| Crystal | Space group | Case | Method | Result |
|---|---|---|---|---|
| Cr3Si-type trimolybdenum silicide | - | Cd_Si defect, 25% Cd | DFT-r2SCAN | cell length a 4.930 Å; mean dopant–neighbour distance over the 12 closest atoms 2.808 Å; relative change in volume per atom 2.806 % |
| Pd7Sc3 | No. 2 | Cd_Pd defect (site 4 of 4), 1 in 21 | DFT-PBEsol | cell length a 4.047 Å; b 5.562 Å; lattice parameter c 7.553 Å; mean dopant–neighbour distance over the 12 closest atoms 2.847 Å; relative change in volume per atom 1.026 % |
| AlCu5P | No. 123 | - | DFT-r2SCAN | cell length a 3.797 Å; lattice parameter c 6.170 Å |
| stannite copper cadmium germanium selenide | - | Sc_Cd defect, 1 in 5 | DFT-r2SCAN | cell length a 5.785 Å; lattice parameter c 11.08 Å; mean dopant–neighbour distance over the 4 closest atoms 2.611 Å; relative change in volume per atom 0.396 % |